Computed values

p(2×2)-O/Ir(111) (0.25 ML, fcc hollow), reacted EtCOOH (split into C3H5O (on Ir and O) and OH (on Ir)), areal coverage of 0.98 per square nanometer by r2SCAN on r2SCAN+rVV10 geometries (remark: other products may be lower) → Φ (with adsorbate) 5.06 eV
4H-SiC, substitutional potassium on the carbon site (K_C), 2b site, CN = 4 (Si), d_avg = 1.88 Å by r2SCAN (remark: this charge state isn't settled) → K–Si nearest-neighbour bond length for charge +3 2.62 Å, displacement of K from the lattice site in charge state +3 0.09 Å, K–Si nearest-neighbour bond length for charge 0 2.69 Å, displacement of K from the lattice site in charge state 0 0.02 Å
interstitial H near the interface of Al2O3 on As-terminated In0.5Ga0.5As(001), 1.3 Å into the In0.5Ga0.5As from interface 2, the lower As-terminated (001) face of In0.5Ga0.5As against Al2O3, bonded to 1 As at charge +1, bonded to 1 As at charge -1, Fermi level at the VBM of In0.5Ga0.5As, against H2 molecules by HISS (remark: one site in one model; not checked against measurements) → E_f (q = +1) -0.89 eV
fourth transition state in the aqueous cleavage of the Si-O bond of Si(OH)2F-OSi(OH)3 (a cluster model of SiO2) by water, 3 further explicit waters, in pure water, associative path; at this point: Si-O breaks by B3LYP-D4/C-PCM → interatomic distance r(Si-O) for the bond to the departing group 2.246 Å, imaginary frequency (absolute value) 137 1/cm
amorphous HfO2 with 6.7 OH per nm², reaction OH* + nPrCOOH → C4H7O2* + H2O (nPrCOOH = butanoic acid), 1.19 nm² cell, gas at 10 Pa by transition-state theory on ωB97M-V//r2SCAN+rVV10 (remark: r2SCAN+rVV10 missed its lab check on sticking probabilities; an upper limit; no saddle was found; one patch of a glass that a learned potential made; other bonds change too; with estimated vibrations) → log10 of the site-normalised net rate (s⁻¹) at 150 °C, parallel reactions not considered 4.4, log10 of the site-normalised net rate (s⁻¹) at 250 °C, parallel reactions not considered 4.4, log10 of the site-normalised net rate (s⁻¹) at 350 °C, parallel reactions not considered 4.4, log10 of the site-normalised net rate (s⁻¹) at 450 °C, parallel reactions not considered 4.3
a-SiOC (9 at.% C, H-free, Si₄₂C₁₀O₆₄ supercell), one Cl2 molecule, deepest energy well in a single cell, centered 3.08 Å from the closest atom of the undisturbed matrix, with a closest contact of 2.71 Å between Cl and O by r2SCAN on r2SCAN+rVV10 geometries (remark: not checked against measurements; the glass is a bond-switching model; for the intact gas, which may also react with the glass) → solution energy (relative to the free gas, negative if bound) -0.24 eV
amorphous In-Zn-O with In:Zn = 1:3, Zn atom (bonded to 4 O; 2.35 Å from the defect) at interstitial H (charge -1; as a hydroxyl; nearest metals Zn at 2.4 Å, In at 2.5 Å, Zn at 2.6 Å, In at 2.6 Å and Zn at 2.8 Å) by LAK on r2SCAN geometries (remark: such values missed their lab check; a learned potential made the glass; metals trap two of the electrons, and in HSE06 such forms are almost never as stable as charge +1; includes a lasting rearrangement of the glass) → ⁶⁷Zn quadrupolar coupling constant C_Q -17.5 MHz
gas-phase dissociation MoCl5(NH2)⁺ (rearranged) → MoCl5⁺ + NH2 by ωB97M-V//ωB97X-D3(BJ) (remark: not checked against measurements) → 0 K dissociation energy 2.23 eV
TiN(111) surface with a full O monolayer at bulk-continuation N sites, one in three O present as O-H, reaction O-H* + Zr(NMe2)4 → O-Zr(NMe2)3* + HNMe2 (Zr(NMe2)4 = tetrakis(dimethylamido)zirconium), cell footprint 0.93 nm², gas pressure set to 10 Pa by transition-state theory on optB88-vdW//r2SCAN+rVV10 (remark: r2SCAN+rVV10 missed its lab check on sticking probabilities; a lower, reacted state exists; from a constrained structure, not a true saddle; with estimated vibrations) → log10 of the reactive uptake coefficient at 250 °C 0.0
hydrogenated amorphous silicon carbide (SiC:H) with 42% H (modelled as Si40C44H60), reaction Si-C + HF → Si-F + H-C of one molecule with one Si-C bond, at one 1.9 Å bond picked for a low transition state, with the attacked Si bonded to 4 C, and the leaving C to 4 Si at angles of 84°, 104° and 136° to the bond by r2SCAN on r2SCAN+rVV10 geometries (remark: not checked against measurements; the glass is a bond-switching model) → initial-state energy (molecule next to the bond) referenced to the free gas and the bare glass -0.33 eV
a-TiO₂ (4.1 OH/nm²), (1-ethyl-1,4-cyclohexadiene)(ethylbenzene)ruthenium adsorbed, 1.46 nm² of surface per supercell by r2SCAN+rVV10 (remark: crowded by its periodic images; one patch of a glass that a learned potential made) → change in the cell's dipole moment on adsorption (positive if its positive end points outward) 0.54 e Å, ZPE correction to E_ads 0.05 eV, entropy of adsorption in the harmonic approximation at 250 °C and 1 bar -199 J/(mol K)
Au (Fm3̄m), impurity-diffusion jump of one germanium atom into a neighboring gold vacancy, 2.92 Å hop along (0, 0.5, 0.5) in fractional coordinates by PBEsol (remark: not checked against measurements) → energy barrier Eb 0.27 eV
the reaction C2* → 2 C* on Si-terminated Mo3Si(110) by harmonic transition-state theory on rev-vdW-DF2 (remark: this method missed its lab check on barriers) → log10 of the forward rate coefficient in s⁻¹ at 200 °C -4.6, log10 of the forward rate coefficient in s⁻¹ at 300 °C -1.5, log10 of the forward rate coefficient in s⁻¹ at 400 °C 0.6, log10(k_rev/s⁻¹) at 300 °C, per site at unit coverages 10.4
Tb-substituted m-phase ZrO₂ (P21/c) with a Tb cation fraction of 6.25% and a compensating O-vacancy fraction of 1.56%, cell and ions relaxed to zero stress, single Zr₃₀Tb₂O₆₃ SQS cell by HSE06 (remark: not checked against measurements) → orientationally averaged ε∞ 4.44
amorphous In-Ga-Zn oxide (In:Ga:Zn = 3:1:1), O atom (bonded to 1 In and 2 Ga; 3.69 Å from the defect) at interstitial H (charge +1; as a hydroxyl; nearest metals Zn at 2.4 Å, In at 2.6 Å, Ga at 2.7 Å, In at 3.1 Å and In at 3.1 Å) by HSE06 on r2SCAN geometries (remark: such values missed their lab check; a learned potential made the glass) → ¹⁷O quadrupole coupling C_Q (eQV_zz/h) 5.37 MHz
dissociation of adsorbed SiH₂F into adsorbed SiHF and H on the Ni/Si-terminated NiSi(111) surface by rev-vdW-DF2 (remark: this method missed its lab check) → activation energy (Ea) relative to the adsorbed reactant state 0.41 eV
gas-phase reaction Si(CH3)2(N(CH3)2)2 + Si(OH)(OSiH3)3 → Si(OH)(CH3)2(N(CH3)2) + Si(OSiH3)3(N(CH3)2), second reactant: a molecular model of a lone silanol; surface modeled: silica by ωB97M-V//ωB97X-D3(BJ) → Eckart κ(T) for the highest transition state at T = 100 °C 1, Eckart κ(T) for the highest transition state at T = 200 °C 1, Eckart κ(T) for the highest transition state at T = 300 °C 1, Eckart κ(T) for the highest transition state at T = 400 °C 1
CH₃CHCH₂* → CH₃CHCH* + H* on the Si-terminated C54-TiSi₂(111) surface by harmonic transition-state theory on RPBE//rev-vdW-DF2 → log10(k_rev/s⁻¹) at 300 °C, per site at unit coverages 6.6, log₁₀ of the surface reaction probability per collision from the gas phase at 300 °C -12.5
Al(CH3CH(CH2)CH3)F2 adsorbed on Al/Rh-terminated RhAl(110) by r2SCAN+rVV10//rev-vdW-DF2 (remark: the same calculation in rev-vdW-DF2 missed its lab check) → adsorption energy, with more negative values meaning stronger binding -2.28 eV, formation energy relative to Al(s), CH₄(g), HF(g) and H₂(g) -2.12 eV
the gas-phase reaction Ga(OMe)3 + H2S → Ga(OMe)2(SH) + MeOH by r2SCAN-D4//PBE0-D3(BJ) (remark: not checked against measurements; the reactants first form a complex; the barrier from the reactants' complex may be much higher) → enthalpy of activation at 298 K (one step, relative to separated reactants) -38.3 kJ mol⁻¹
amorphous InGaZnO₄ (quenching rate = 270 K/ps) with one O atom replaced by N, at the oxygen site bound to zinc at 1.87 and 1.98 Å and to indium at 2.08 and 2.22 Å prior to defect formation by r2SCAN (remark: a learned potential made the glass; not checked against measurements, and a related check on crystals missed; one site in one model; includes a lasting rearrangement of the glass) → (-/+) thermodynamic transition level above the valence band edge 0.81 eV
amorphous Si₃N₄ with 4.3×10¹⁴ cm⁻² NH₂ and 4.3×10¹⁴ cm⁻² NH, reaction N-H* + SiPh(OMe)3 → N-SiPh(OMe)2* + MeOH (SiPh(OMe)3 = trimethoxy(phenyl)silane), 1.16 nm² of surface per supercell by ωB97M-V//r2SCAN+rVV10 (remark: r2SCAN+rVV10 missed its lab check on barriers; its edge-sharing tetrahedra may be unusually reactive; one patch of a glass that a learned potential made; the slab has a lower form) → apparent barrier (transition state vs. separated reactants) 0.36 eV
interstitial H in a stack of monoclinic HfO2(001) between TaN(001) electrodes, 1.8 Å from the electrode's outer plane at interface 1, 7.5×10¹³ per cm² by LAK (remark: one site in one model) → number of electrons transferred from the defect to the electrode (Bader) -0.19, Bader charge on H -0.66 e
m-HfO₂(1̄11), clean surface, reaction Hf(acac)2* + Hacac(g) → Hf(acac)3* + H* (on O) at a top Hf atom (originally bonded to 6 O), periodic surface cell, 1.31 nm² in area by rev-vdW-DF2//r2SCAN+rVV10 (remark: not checked against measurements; a state may be metastable; crowded by its periodic images; the last uptake includes an O atom's return to its site) → ΔE_rxn for the ligand-uptake step -0.14 eV